{"formula": "La3In2Ga2", "sg": "C2/m", "case": "(001) surface, 7.8 Å film", "xc": "r²SCAN+SOC", "DOS within ~0.2 eV of E_F [states/eV per atom]": 0.912}
{"formula": "Ni6Rh6Ir2WMo", "sg": "I-42m", "xc": "MS-PBEl", "net magnetization [μB per atom]": 0.3}
{"formula": "CuRuCaSi2", "sg": "I-4m2", "case": "(100) face, 9.9 Å film", "xc": "N12", "work function [eV]": 3.7}
{"formula": "Mg3CaBa2", "sg": "P4/mmm", "case": "La atom occupying a Ca lattice site, 1 in 4", "xc": "rMS-RPBEl", "substitutional energy [eV]": -0.1}
{"formula": "TaRb3S2Se2", "sg": "Fmm2", "case": "neutral vacancy on the Rb sublattice (next to 4 S and 2 Se), 32-atom cell, from the pure elements", "xc": "r²SCAN", "defect formation enthalpy ΔH_f [eV]": 3.9}
{"formula": "Ru3FeGa2", "sg": "P4/mmm", "xc": "r²SCAN", "DOS within ~0.4 eV of E_F [states/eV per atom]": 0.780, "largest single-site spin moment (m_max) [Bohr magnetons]": 3.042}
{"formula": "Cd5S2Se3", "sg": "Cm", "xc": "AM05", "theoretical largest eigenvalue gap in the neighborhood of the Fermi level [eV]": 0.581, "theoretical occupied-unoccupied gap [eV]": 0.581}
{"formula": "Sc2YN3", "sg": "Cmcm", "case": "Si atom occupying a N lattice site (next to 2 Sc and 3 Y), 1 in 18", "xc": "HSE", "a-axis lattice constant [Å]": 11.85, "lattice parameter b [Å]": 6.460, "c [Å]": 4.745, "average nearest-neighbor distance at the 5-coordinate dopant site [Å]": 2.577, "relative change in volume per atom [%]": 4.037}
{"formula": "Li2FrAs", "sg": "Pmmn", "xc": "BLYP", "remark": "doubtful: the gap is so narrow that the bands may be inverted", "average electron effective mass [m0]": 0.14}
{"formula": "Y6CuBi2", "sg": "P31m", "case": "Sn substituting for Bi, 1 in 6", "xc": "HSE", "DOS within ~0.4 eV of E_F [states/eV per atom]": 0.578, "spin polarisation near the Fermi level [%]": 11.56, "total spin magnetic moment of the cell [Bohr magnetons]": 15.78, "largest single-site spin moment (m_max) [Bohr magnetons]": 0.523}
{"formula": "WNbTiN3", "sg": "P-6", "case": "neutral W on the Ti site, 36-atom cell, from the pure elements", "xc": "BEEF-vdW", "remark": "doubtful: it includes the strain energy of another functional's geometry", "defect formation enthalpy ΔH_f [eV]": 3.0}
{"formula": "Y6PSe3S2", "sg": "C2/m", "xc": "PET-OMat-S (machine-learned potential)", "G_VRH [GPa]": 39.41, "aggregate Young's modulus Y (VRH) [GPa]": 101.2, "ν (Hill average)": 0.284, "polycrystalline longitudinal sound velocity [km/s]": 5.000, "v_t (polycrystal) [km/s]": 2.746, "θ_D from elastic constants [K]": 320.9}
{"formula": "hexagonal gallium sesquisulfide", "sg": "P61", "case": "Ge atom occupying a S lattice site (site 3 of 3), 1 in 18", "xc": "SevenNet-0 (machine-learned potential)", "substitutional energy [eV]": 1.1}
{"formula": "platinum silicide", "sg": "I4/mcm", "case": "(101) face, 8.0 Å film", "xc": "GGA-PBEsol", "work function [eV]": 4.7, "observed": "PtSi (Pnma): work function 5.4 eV (approximate mid-value of reported values)"}
{"formula": "ZnCu2GeTe3Se", "sg": "Cm", "xc": "r²SCAN", "volume [A^3/atom]": 26}
{"formula": "CuPt4Co3", "sg": "P4/mmm", "case": "(110) face, 7.6 Å film", "xc": "r²SCAN+rVV10", "DOS within ~0.2 eV of E_F [states/eV per atom]": 0.820, "spin polarisation near the Fermi level [%]": -48.18, "largest single-site spin moment (m_max) [Bohr magnetons]": 2.271}
{"formula": "InCuY", "sg": "P-62m", "xc": "SG4", "remark": "doubtful: it includes the strain energy of another functional's geometry", "formation energy [eV/atom]": -0.5}
{"formula": "FeNb2", "sg": "I4/mcm", "case": "Co atom occupying a Fe lattice site, 1 in 8", "xc": "GGA-PBEsol", "DOS within ~0.4 eV of E_F [states/eV per atom]": 1.149}
{"formula": "ZnAg2SiTe4", "sg": "I-4", "case": "Sb atom occupying a Si lattice site, 20% Sb", "xc": "DD-r²SCANH", "total spin magnetic moment of the cell [Bohr magnetons]": 1, "largest single-site spin moment (m_max) [Bohr magnetons]": 0.125}
{"formula": "Pd5V4", "case": "(001)-cut slab, about 7 Å thick, with Pt for the outermost Pd", "xc": "GGA-PBEsol", "net magnetization [μB per atom]": 0.1}
{"formula": "Cd3Au7", "sg": "C2/m", "xc": "GGA-PBEsol", "volume [A^3/atom]": 18}
{"formula": "GaNi2Y", "case": "(11-20)-cut slab, about 12 Å thick (on the ordered crystal's own axes), with In for the outermost Ga", "xc": "GGA-PBEsol", "DOS within ~0.2 eV of E_F [states/eV per atom]": 0.702}
{"formula": "Al2LuLaO6", "sg": "P4/mmm", "xc": "r²SCAN", "harmonic mean of the directional hole effective masses [m0]": 0.839, "E_mix (ref. LaAlO3 and LuAlO3, both Pm-3m) [meV atom⁻¹]": 8.731}
{"formula": "Ni5Ga6", "sg": "Immm", "case": "(001) surface, 17.8 Å film", "xc": "GAM", "work function [eV]": 4.4}